DFT results

Compound	Space group	System	Theory	Result	experiment
mercury selenide	P3_221	-	HSE06	theoretical band gap 1.8 eV	HgSe (F-43m): band gap = 0.0 eV (zero-gap material)
Zn2SSe	P6_3mc	-	PET-OMat-S (machine-learned potential)	volume 22 Å³/atom	-
In2Ga2P3Sb	Cmm2	Imm2 order	PET-OMat-S+D3(BJ) (machine-learned potential)	ΔHf -0.2 eV per atom	-
Rh3PtNi2Al6	P4mm	-	PBEsol	ΔHf -0.9 eV per atom	-